First-principles data

## trigonal Cd2BiAsS6 [P-31m, no. 162], P-31m-ordered, unlike-pair fraction 67%
HSE06@PBE results
remark: doubtful: the step to a band edge, which was taken from another method's bands, may not hold here
calculated E_gap: 0.50 eV

## ScPb2NbO6 [Pmm2]
MACE-MPA-0 (machine-learned potential) results
lowest ω_opt(Γ) (< 0 if imaginary): -87.94 cm-1

## tetragonal BaSrTi2O6 [P4/mmm, no. 123], -2.4% uniaxial deformation along [110]
CHGNet 0.3.0 (machine-learned potential) results
strain energy: 5.195 meV per atom
applied uniaxial stress (σ > 0 for tension): -5.553 GPa

## monoclinic Pb3Zr2SnO9 [Cm, no. 8]
SCAN results
calculated min. direct gap: 3.384 eV